formula & case & theory & remark & ⁷¹Ga quadrupole coupling constant (C_Q) [MHz] \\
\hline
InGaZnO$_{4}$ in a low-density amorphous state at 5.53 g/cm³ & Ga atom (bonded to 5 O; 2.65 Å from the defect) at an O vacancy holding two H (charge +2; as one H on metal and a hydroxyl; the missing O was bonded to 1 Ga and 2 Zn; nearest metals Ga at 2.1 Å, Zn at 2.2 Å, Zn at 2.5 Å, Zn at 3.3 Å and Ga at 3.9 Å) & HSE06 on r²SCAN geometries & such values missed their lab check; a learned potential made the glass & 17.6 \\